{"compound": "L12 Pd3Sn", "space_group": "Pm-3m", "system": "Zn substituting for Sn, 1 in 8", "method": "r2SCAN meta-GGA", "computed energy separation between the highest filled and lowest empty states [eV]": 0.000}
{"compound": "ScNi3Ga2", "space_group": "P63/mmc", "method": "r²SCAN+rVV10", "enthalpy of formation [eV/atom]": -0.57}
{"compound": "Al2S2Se", "space_group": "I41md", "system": "neutral aluminum monovacancy (VAl), pure-element reservoirs, 40-atom supercell", "method": "DFT-LDA", "remark": "doubtful: it includes the strain energy of another functional's geometry", "E_f [eV]": 4.54}
{"compound": "half-Heusler RhHfAs", "system": "neutral rhodium monovacancy (VRh), calculated in a cell of 24 atoms", "method": "TM", "computed widest gap in the density of states around E_F [eV]": 0.642, "computed energy separation between the highest filled and lowest empty states [eV]": 0.000}